{"formula": "SrLaSbTe", "sg": "R3m", "xc": "r2SCAN+rVV10", "mean electron mass [electron masses]": 0.33}
{"formula": "InBF₄", "sg": "Pnma", "xc": "r²SCAN", "mean electron mass [electron masses]": 0.78}